DD-RSH-CAM gives an oxygen vacancy defect (Vac_O) in ordered BaZr₀.₅Ti₀.₅O₃ (space group #225) (remark: further charges may be stable) a transition level above valence band (+2/+1) of 4.17 eV, a transition level below conduction band (+2/+1) of 0.71 eV, a transition level above valence band (+1/0) of 4.45 eV and a transition level below conduction band (+1/0) of 0.44 eV.
r2SCAN with HSE06 band edges gives a zinc antisite on the silver site (Zn_Ag) in AgZnPO₄ (space group #4) (site 2a at 0.04 0 -0.0, in equilibrium with the phases into which the crystal would decompose) a formation energy with Fermi level in mid gap of 0.95 eV.